Computed values

* MoTaCN (P-3m1), C-site P, 1 out of 8: BLYP (remark: doubtful: it includes the strain energy of another functional's geometry) ΔE_sub 0.60 eV
* In6P3AsSb2 (Pm), P-site Se (site 2 of 3), 1 out of 6: DFT-PBEsol (remark: doubtful: it includes the strain energy of another functional's geometry) ΔE_sub -0.36 eV
* B1 CaO, O-site As, 1 out of 16: DFT-r2SCAN ΔE_sub 8.23 eV
* Al3Ga4P2As5 (R3m), Ga-site Si (site 3 of 4), 1 out of 12: SevenNet-0 (machine-learned potential) ΔE_sub 0.62 eV
* Ga5InP6 (Pmm2), Ga-site Si (site 3 of 3), 1 out of 10: DFT-PBEsol (remark: doubtful) ΔE_sub 1.20 eV
* Cu2MgSiS4 (Pmn2_1), Mg-site Lu, 1 out of 4: SevenNet-0 (machine-learned potential) ΔE_sub -1.02 eV
* SrYIr4 (F-43m), La substituting for Sr, 1 in 4: DFT-HSE06 ΔE_sub -1.54 eV
* Nb3ZrCN3 (P3m1), N-site P (site 1 of 3), 1 out of 12: MACE-MPA-0 (machine-learned potential) ΔE_sub 2.05 eV
* Pd5Ti3 (P4/mmm), Pd-site Nb (next to 9 Pd and 5 Ti), 1 out of 20: PET-OMAD-S (machine-learned potential) ΔE_sub 1.67 eV
* AlGaN2 (R3m), N-site O (next to 1 Al and 3 Ga), 1 out of 16: SevenNet-0 (machine-learned potential) ΔE_sub -1.97 eV
* NiYP2 (I-4m2), P-site As, 1 out of 18: PET-OMat-S (machine-learned potential) ΔE_sub 0.46 eV
* Fe2Al3Si (Fd-3m), Tl substituting for Al, 1 in 12: DFT-HSE06 ΔE_sub 2.31 eV